Calculated properties

r2SCAN shifted to the HSE06 gap predicts that LiMg6ScO8 in P4/mmm has an onset of direct absorption at 1 per μm of 6.22 eV, a calculated onset above band gap of 0.23 eV, an onset of direct absorption at 10 per μm of 7.18 eV, a direct absorption at 589 nm of 0.00 per μm and an efficiency of an ideal solar cell 0.5 μm thick by direct absorption of 0.0 %. DFT-r2SCAN gives Y$_2$SiAt$_2$ in R$\bar{3}$m, rhombohedral a r2SCAN gap without the coupling of 0.27 eV. DFT-r2SCAN predicts that Ca$_6$Al$_2$Sb in Immm, orthorhombic has an absorption of a small sphere in water (400 to 700 nm) of 27 μm²/μm³ and an absorption of a small sphere in water (700 to 1350 nm) of 8.3 μm²/μm³. DFT-r2SCAN gives Sc$_2$Rh$_5$SnB$_2$ in P4/mbm, tetragonal an electrons per atom (filled shells, Sn 5p) of 2.8, a band centre from the Fermi level (filled shells, Sn 5p) of -4.18 eV, an electrons per atom (filled shells, B 2p) of 2.5 and a band centre from the Fermi level (filled shells, B 2p) of -4.52 eV. DFT-r2SCAN gives EuGeF6 in Fm-3m an elastic constant (C11) of 151 GPa, an elastic constant (C12) of 10.5 GPa and an elastic constant (C44) of 6.4 GPa. DFT-r2SCAN gives BaYMg$_4$ in F$\bar{4}$3m, cubic a nearest neighbours (Mg–Mg) of 3.12 Å, a nearest neighbours (Y–Mg) of 3.69 Å and a nearest neighbours (Ba–Mg) of 3.70 Å. DFT-r2SCAN gives Hf$_2$SiP$_3$ in P$\bar{4}$m2, tetragonal a states at Fermi level with spin-orbit coupling of 0.25 per eV per atom and a cohesive energy with spin-orbit coupling of 5.41 eV/atom. r2SCAN+rVV10 gives TbYH$_2$I$_4$ in P$\bar{6}$m2, hexagonal a hole mass (in the ab plane) of 1.3 m_e and a hole mass (along c) of 0.76 m_e. DFT-r2SCAN predicts that Zr$_2$BC in Cmcm, orthorhombic has a unscreened plasma energy of free electrons of 3.73 eV, a least unscreened plasma energy over polarisations of 2.90 eV, a lowest plasmon of 19.77 eV, a sunlight absorbed by an opaque piece of 53 %, a daylight through a 10 nm film of 29 % and a width of hyperbolic range of 0.05 eV. DFT-r2SCAN predicts that Nb$_2$BS MAX phase has a resistivity times mean free path along worst axis of 17.9 ×10⁻¹⁶ Ω m². DFT-r2SCAN predicts that La2ZrS5 in Pnma has a shear modulus of 39.6 GPa, a Young's modulus of 102 GPa, a Poisson ratio of 0.29, a density of 4.95 g/cm³, a hydrostatic bulk modulus of 75.1 GPa and a universal anisotropy index of 0.60. Experimentally, it has a density of 5.05 g/cm³. r2SCAN+U gives CaWSbO$_6$ in C2/c, monoclinic a bulk over shear modulus of 2.54, a longitudinal sound speed of 5.16 km/s, a transverse sound speed of 2.62 km/s, a mean sound speed of 2.93 km/s, a Debye temperature of 368 K and a minimum lattice thermal conductivity of 1.0 W/(m K). DFT-r2SCAN predicts that PrNpO4 in R-3m (remark: 4f levels left out) has an energy above hull of 0.0 meV/atom, a density of 8.94 g/cm³ and a net moment without 4f moments of 2 μB per formula unit. DFT-r2SCAN predicts that Mg$_7$Cu$_2$Ga$_2$ in C2/m, monoclinic has a resistivity times mean free path along worst axis of 16.8 ×10⁻¹⁶ Ω m². r2SCAN shifted to the HSE06 gap predicts that Rb$_6$AmO$_6$ in R$\bar{3}$, rhombohedral has a calculated onset above band gap of 0.06 eV, an onset of direct absorption at 10 per μm of 3.00 eV, a direct absorption at 589 nm of 0.00 per μm and an efficiency of an ideal solar cell 0.5 μm thick by direct absorption of 7.8 %. DFT-r2SCAN predicts that BaIn$_{11}$Sn in C2/m, monoclinic has a plasma frequency of 5.54 eV, a rms Fermi velocity of 8.29 ×10⁵ m/s, a resistivity times mean free path of 14.3 ×10⁻¹⁶ Ω m², a lowest plasma frequency of 5.40 eV, a highest plasma frequency of 5.73 eV and a resistivity times mean free path along best axis of 13.0 ×10⁻¹⁶ Ω m². DFT-r2SCAN gives PrNiC$_2$ in Amm2, orthorhombic a formation energy of -0.33 eV/atom. r2SCAN shifted to the HSE06 gap gives TlBaSrYCu$_2$O$_7$ in Pm, monoclinic a calculated onset above band gap of 0.59 eV, an onset of direct absorption at 10 per μm of 3.12 eV, a direct absorption at 589 nm of 0.00 per μm and an efficiency of an ideal solar cell 0.5 μm thick by direct absorption of 4.8 %. r2SCAN+U shifted to the HSE06 gap gives CaPaMo2O8 in I-4 a calculated onset above band gap of 0.18 eV, an onset of direct absorption at 10 per μm of 2.20 eV, a direct absorption at 589 nm of 3.3 per μm and an efficiency of an ideal solar cell 0.5 μm thick by direct absorption of 23.7 %. r2SCAN+rVV10 shifted to the HSE06 gap predicts that HoSbBr$_6$ in C2, monoclinic (remark: 4f levels left out) has an onset of direct absorption at 1 per μm of 3.85 eV, a calculated onset above band gap of 0.08 eV, an onset of direct absorption at 10 per μm of 3.94 eV, a direct absorption at 589 nm of 0.00 per μm and an efficiency of an ideal solar cell 0.5 μm thick by direct absorption of 0.2 %. DFT-r2SCAN predicts that Y$_2$MgIr in P4/mmm, tetragonal has a wavelength (dip in reflectance) of 690 nm and a reflectance (dip in reflectance) of 45 %. DFT-r2SCAN gives LaYNiCu in F$\bar{4}$3m, cubic a volume of 21.6 Å³/atom. r2SCAN+rVV10 predicts that lanthanum diarsenide in P2$_1$/c, monoclinic has a nearest neighbours (As–As) of 2.46 Å and a nearest neighbours (La–As) of 3.06 Å. r2SCAN+U predicts that Na$_3$CoO$_4$ in Fmm2, orthorhombic has a nearest neighbours (Co–O) of 1.74 Å and a nearest neighbours (Na–O) of 2.23 Å.